{"formula": "BeGeN2", "sg": "Pna21", "case": "(100) surface, 10.3 Å film", "xc": "r2SCAN", "VBM depth below vacuum [eV]": 5.65}
{"formula": "GePbC", "sg": "P-3m1, #164", "xc": "r2SCAN", "cell volume per atom [Å3/atom]": 20.4}
{"formula": "MgYNi2Si2", "sg": "P-3m1, #164", "xc": "HSE06", "D(E) averaged from about 0.2 eV below to about 0.2 eV above E_F [states/eV per atom]": 0.373}
{"formula": "Mg2Ga(0001) slab", "sg": "P6_3/mmc, #194", "case": "14.4 Å slab", "xc": "PBEsol", "surface energy [J m⁻²]": 0.63}